Y<sub>2</sub>Ni<sub>2</sub>Sn (space group Immm, no. 71) by r²SCAN+rVV10 -> average volume per atom 19.6 Å³ per atom
Tl6Te3S (space group C2/m), neutral S vacancy by r²SCAN -> change in net spin moment caused by a single vacancy 0.00 μ_B
Sr2BiFeSe5 (space group Pnma) by r²SCAN+rVV10 -> density 5.63 g/cc, decomposition energy (negative if stable) 28 meV per atom, cohesive energy E<sub>c</sub> 4.03 eV atom⁻¹
BiSc<sub>3</sub>Te<sub>2</sub> (space group Immm, no. 71) by PBEsol -> average volume per atom 25.0 Å³ per atom
Cu<sub>3</sub>SbTe<sub>4</sub> (space group I-42m, no. 121) by r²SCAN -> compression modulus 54 GPa
AlGeO<sub>3</sub> (space group P-31m, no. 162), ion: Li, by: interstitial, directions: 1 by r²SCAN (on a learned potential's structures, which DFT didn't relax again where its forces were small, with any size correction from that potential's own relaxations) -> lowest energy barrier for long-range migration of interstitial Li 0.395 eV
MgCd<sub>8</sub>Zn<sub>23</sub>Te<sub>32</sub> (space group P-42m, no. 111) by r²SCAN+rVV10 -> density 5.67 g/cc, decomposition energy (negative if stable) 12 meV per atom, cohesive energy E<sub>c</sub> 2.58 eV atom⁻¹
Al2SiTe (space group I-42d) by DD-RSH-CAM with spin-orbit coupling -> theoretical band gap 1.53 eV
K3BrCl2 (space group P-3m1) by HSE06 -> theoretical band gap 5.80 eV
double perovskite barium nickel tungstate, neutral V<sub>O</sub>, O-rich by r²SCAN+U -> E<sub>f</sub> 5.73 eV
Ba<sub>4</sub>Mo<sub>3</sub>O<sub>10</sub> (space group I4/mmm, no. 139) by r²SCAN+U -> modulus of elasticity in shear 58 GPa, Young's modulus of elasticity 152 GPa
YCo3Ga2 (space group P6/mmm) by r²SCAN -> modulus of elasticity in shear 59 GPa, Young's modulus of elasticity 154 GPa